Computed values

formula & symmetry & system & method & remark & result \\
\hline
Co & P63/mmc & cleavage through a sheet of Zn on Co sites in the (0001) plane, 4.78 Zn per nm² or 1 per 4 primitive cells of the plane, neutral cell, cut between atomic planes 1.98 Å apart, with Zn on the relaxed surface after cleaving & PBEsol & - & Bader charge of Zn 0.11 e; shortest Zn-Co distance 2.483 Å; height of Zn above the outermost host atom 0.35 Å; magnetic moment of Zn 0.07 μB \\
(50$\bar{5}$2) twinning boundary in the WC-type phase of TaN & - & - & r2SCAN & not checked against measurements; a lower structure may exist & grain boundary energy 2.872 J/m²; excess volume per area 0.64 Å \\